DFT results

aqueous oxidation of the Si-Si bond of Si(OH)3-SiH2BH3⁻ (a cluster model of boron-doped silicon) by H2O2, 3 additional explicit water molecules, 1 M etchant, single-step oxidation, alternative to the lowest pathway found by ωB97M-V/C-PCM//B3LYP-D4 (remark: this method missed its lab check) -> Gibbs free energy barrier at 25 °C (largest rise from the reactants or any preceding minimum) 125.3 kJ/mol